orthorhombic ordered Hf$_{0.5}$Ti$_{0.5}$VN$_2$ in Pmm2 / PET-OMat-S (machine-learned potential) / E$_{form}$ -1.4 eV/atom
HfNbSe2Te2 in C2/m / HSE (remark: doubtful: it includes the strain energy of another functional's geometry) / E$_{form}$ -1.0 eV/atom
La2Co2PbGe3Si2 in Ima2 / HSE (remark: doubtful: it includes the strain energy of another functional's geometry) / E$_{form}$ -0.4 eV/atom
orthorhombic Zr$_6$FeMg$_5$ in Immm / HSE (remark: doubtful: it includes the strain energy of another functional's geometry) / E$_{form}$ 0.2 eV/atom
WCr10 in C2/m / HSE (remark: doubtful: the reference from which the result counts may be unsound) / E$_{form}$ 1.0 eV/atom
YCr2Si2 in I4/mmm / r²SCAN / E$_{form}$ -0.6 eV/atom
orthorhombic BaCa$_2$Pb in Cmcm / WC (remark: doubtful: it includes the strain energy of another functional's geometry) / E$_{form}$ -0.4 eV/atom
rhombohedral LiIrPb$_2$O$_6$ in R3 / MACE-MPA-0 (machine-learned potential) (remark: doubtful: it relaxed to a cell whose proportions differ from the given one's by over 8%) / E$_{form}$ -1.2 eV/atom
rhombohedral Ti$_3$MoC$_3$N in R3m / mBEEF (remark: doubtful: it includes the strain energy of another functional's geometry) / E$_{form}$ -0.9 eV/atom
Mg2CuAlS4 in I-42m / r²SCAN / E$_{form}$ -1.3 eV/atom
tetragonal Cr$_4$Ga in I4/m / PET-OMat-S (machine-learned potential) / E$_{form}$ 0.0 eV/atom
Sr2HgSn in Pm-3m / LAK (remark: doubtful: it includes the strain energy of another functional's geometry) / E$_{form}$ -0.5 eV/atom
orthorhombic YSeCl in Pmmn / rev-vdW-DF2 / E$_{form}$ -2.2 eV/atom
Mg2AuCu3 in R-3m / optB88-vdW / E$_{form}$ -0.2 eV/atom
tetragonal Hg$_2$SnS$_2$Te in I4/mmm / PET-MAD-S 1.6 (machine-learned potential) / E$_{form}$ -0.1 eV/atom
tetragonal W$_2$NbGe$_2$ in P4/mbm / GGA-PBEsol / E$_{form}$ 0.1 eV/atom